Calculated properties

AlGa3P4 (P-43m, #215), platinum interstitial, chemically ordered alloy by DD-RSH-CAM => distance from the Pt atom to its nearest neighbour, P (charge +2) 2.16 Å, distance from the Pt atom to its nearest neighbour, P (charge +1) 2.24 Å, distance from the Pt atom to its nearest neighbour, P (charge 0) 2.34 Å